Within r²SCAN+rVV10, NiCl$_{2}$(0001) covered by VH$_{2}$(111) is found to have a minimum interfacial distance of 2.96 angstrom and an interface dipole Δ of -0.565 eV.
Fm-3m TiN(100) on Ima2 Ba2In2O5(100) was studied in r²SCAN+rVV10, where its minimum interfacial distance equals 1.72 angstrom.
Within r²SCAN+rVV10, cubic CdS(110) covered by Cu(110) is found to have a minimum interfacial distance of 2.23 angstrom and an interface dipole Δ of -0.336 eV.
Within r²SCAN+rVV10, BaGeO$_{3}$(001) covered by Nb$_{4}$AlC$_{3}$(0001) is found to have a minimum interfacial distance of 1.85 angstrom and an interface dipole Δ of 2.80 eV.
Within r²SCAN+rVV10, Sc$_{2}$O$_{3}$(110) covered by FeCo(110) is found to have a minimum interfacial distance of 2.01 angstrom and an interface dipole Δ of 2.08 eV.
Within r²SCAN+rVV10, Pca21 ZrO2(210) on P3121 GeO2(10-10) is found to have a minimum interfacial distance of 1.77 angstrom and an interface dipole Δ of -2.88 eV.
BaSe(100) covered by Pt$_{3}$Si(110) was studied in r²SCAN+rVV10, where its minimum interfacial distance equals 2.57 angstrom and its interface dipole Δ equals 2.54 eV.
Within r²SCAN+rVV10, Ge(111) covered by SnSe$_{2}$(0001) is found to have a minimum interfacial distance of 2.38 angstrom.